- Sc₃B₅Bi (P-3m1): r2SCAN meta-GGA E_f -0.77 eV atom⁻¹
- Y₂CoCuSn₂ (P2₁/m): r2SCAN meta-GGA E_f -0.57 eV atom⁻¹